First-principles data

r2SCAN gives orthorhombic SrZrNSF (space group Pmmn) a bulk elastic modulus of 92 GPa. r2SCAN predicts that a (110) slab of tetragonal MnRu2O6 (space group P42/mnm) has a VBM depth below vacuum of 6.09 eV.